According to PET-MAD-S 1.6 (machine-learned potential), InAu2Sb (space group R-3m) has an enthalpy of formation of -0.07 eV atom⁻¹.